First-principles data

* Al in Fm-3m, no. 225, relaxed [111] tensile loading at a fixed hydrostatic pressure of 8 GPa, with the pressurized crystal as the stress and strain reference: RPBE σ_true (tension, ε = 15%) 13.6 GPa, σ_true (tension, ε = 17.5%) 14.8 GPa
* Ru in P63/mmc, no. 194, uniaxial strain εzz, z ⊥ (11-20), εxx = εyy = εxy = 0: PBEsol (remark: past the first instability in r2SCAN) σ_true (tension, ε = 12%) 42.4 GPa, σ_true (tension, ε = 15%) 45.6 GPa, σ_true (tension, ε = 18%) 46.8 GPa, σ_true (tension, ε = 21%) 46.6 GPa, σ_true (tension, ε = 24%) 45.2 GPa
* Cu in Fm-3m, no. 225, uniaxial tension along [111] superimposed on a constant hydrostatic tensile stress of 2 GPa, other stress components relaxed, stress and strain relative to the hydrostatic state: RPBE (remark: past the first instability in r2SCAN) σ_true (tension, ε = 27.5%) 15.9 GPa
* Al2O3 in R-3c, corundum-type structure, in tension along [2-1-13], other stresses relaxed: PBEsol σ_true (tension, ε = 1%) 3.86 GPa, σ_true (tension, ε = 2.5%) 9.37 GPa, σ_true (tension, ε = 5%) 17.4 GPa, σ_true (tension, ε = 7.5%) 23.6 GPa, σ_true (tension, ε = 8.8%) 25.3 GPa, σ_true (tension, ε = 10%) 26.1 GPa
* CoSi2 in Fm-3m, fluorite-type structure, in uniaxial strain normal to (110), lateral lattice held: RPBE σ_true (tension, ε = 1.2%) 3.23 GPa, σ_true (tension, ε = 3%) 7.77 GPa, σ_true (tension, ε = 6%) 14.5 GPa, σ_true (tension, ε = 9%) 19.2 GPa, σ_true (tension, ε = 12%) 22.5 GPa
* N1 Ti1 in Fm-3m, no. 225, under uniaxial tension along [111], all other stress components relaxed: r2SCAN (remark: past the first instability in r2SCAN) σ_true (tension, ε = 17.5%) 69.2 GPa, σ_true (tension, ε = 20%) 76.8 GPa, σ_true (tension, ε = 22.5%) 83.7 GPa, σ_true (tension, ε = 25%) 89.9 GPa, σ_true (tension, ε = 27.5%) 95.4 GPa, σ_true (tension, ε = 30%) 100.2 GPa
* W in Im-3m, no. 229, uniaxial strain εzz, z ⊥ (100), εxx = εyy = εxy = 0: RPBE (remark: past the first instability in r2SCAN) σ_true (tension, ε = 18%) 45.3 GPa, σ_true (tension, ε = 21%) 47.5 GPa, σ_true (tension, ε = 24%) 49.0 GPa, σ_true (tension, ε = 27%) 49.8 GPa, σ_true (tension, ε = 30%) 49.8 GPa, σ_true (tension, ε = 33%) 49.3 GPa
* Al1 Ni1 in Pm-3m, no. 221, under uniaxial tension along [100], all other stress components relaxed: PBEsol (remark: past the first instability in r2SCAN) σ_true (tension, ε = 55%) 42.1 GPa, σ_true (tension, ε = 57.5%) 42.5 GPa, σ_true (tension, ε = 60%) 42.5 GPa, σ_true (tension, ε = 62.5%) 42.3 GPa, σ_true (tension, ε = 65%) 41.8 GPa, σ_true (tension, ε = 67.5%) 41.0 GPa
* Ir in Fm-3m, no. 225, under uniaxial tension along [211], all other stress components relaxed: PBEsol (remark: past the first instability in r2SCAN) σ_true (tension, ε = 7.5%) 34.2 GPa, σ_true (tension, ε = 10%) 40.2 GPa, σ_true (tension, ε = 12.5%) 42.8 GPa, σ_true (tension, ε = 15%) 42.2 GPa, σ_true (tension, ε = 17.5%) 40.0 GPa
* Si2 Ti1 in Fddd, no. 70, C54 cell with b < a < c, [110] tension with full relaxation of lateral and shear stresses: r2SCAN σ_true (tension, ε = 17.5%) 11.6 GPa
* Si in Fd-3m, no. 227, ordered B-for-Si substitution (1 per 32 Si sites), cell formula Si31B, SG I-43m, charge 0, tensile axis [111], other σij = 0: RPBE σ_true (tension, ε = 15%) 18.3 GPa, σ_true (tension, ε = 16.2%) 18.8 GPa, σ_true (tension, ε = 16.9%) 18.9 GPa
* Mo in Im-3m, under a constant hydrostatic pressure of 8 GPa, in tension along [111], other stresses relaxed, stress and strain counted from the hydrostatic state: RPBE σ_true (tension, ε = 1%) 2.79 GPa, σ_true (tension, ε = 2.5%) 6.60 GPa, σ_true (tension, ε = 5%) 12.0 GPa, σ_true (tension, ε = 7.5%) 16.6 GPa, σ_true (tension, ε = 10%) 20.5 GPa, σ_true (tension, ε = 12.5%) 23.4 GPa